Computed values

CrGa₂Bi₂ in Ibam, no. 72 was studied in DFT-PBEsol, where its density of states within about 0.2 eV of the Fermi level equals 0.259 states/eV per atom, its spin polarisation near the Fermi level equals -8.91 % and its largest spin moment on one atom equals 2.016 μB.
Hf5C4O in Immm was studied in r2SCAN+D3(BJ)-ATM, where its density of states within about 0.2 eV of the Fermi level equals 0.168 states/eV per atom.
Within DFT-HSE06, Zn2MoO4 in C2/c is found to have an energy of formation of -1.53 eV per atom.
Within DD-r2SCANH, C₁₈H₁₂N₄ in P1̄, no. 2 is found to have a computed smallest direct gap of 3.014 eV.
Ni₉ZnBi₂ in P4/mmm, no. 123 was studied in vdW-DF2, where its computed band gap equals 0.00 eV.
Nb₇Ru in Im3̄m, no. 229 was studied in DFT (LDA), where its volume equals 16.7 Å³ per atom.
Within LMBJ, Y₂ScGaN₄ in Cmmm, no. 65 is found to have a hole mass (harmonic mean over directions) of 0.450 m_e.
Sc₅Ag₄Al in P4/mmm, no. 123 was studied in PET-OMat-S (machine-learned potential) (remark: without LO-TO splitting), where its top optical phonon equals 263 cm⁻¹.
carbon disulphide in P4₂/mnm, no. 136 was studied in r2SCAN+rVV10 (remark: doubtful), where its mean electron mass equals 1.14 electron masses.
VSn in P6/mmm, no. 191 (+1% equibiaxial strain in (101̄0)) was studied in DFT-PBEsol, where its density of states within about 0.2 eV of the Fermi level equals 0.840 states/eV per atom, its energy relative to the unstrained cell equals 2.739 meV/atom and its mean in-plane stress, positive in tension equals 2.288 GPa.
MgCd₃Po₄ in P4̄3m, no. 215 was studied in DFT-r2SCAN, where its energy of formation equals -0.46 eV per atom.
Within SevenNet-l3i5 (machine-learned potential), BaGa₂B₂O₇ in R32, no. 155 is found to have an energy of formation of -2.33 eV per atom.